Calculations on Fe2USi2 in I4/mmm, tetragonal (biaxial ε_∥ = +1.5%, (001) plane) with DFT (PBEsol) yield an electronic DOS in a window of about ±0.2 eV centered on the Fermi energy of 0.844 states/eV per atom, a spin polarisation in the vicinity of the Fermi level of 2.57 %, a maximum local spin moment of 0.636 Bohr magnetons, an elastic strain energy of 7.766 meV atom⁻¹ and an average in-plane normal stress (+ tensile, − compressive) of 5.765 GPa.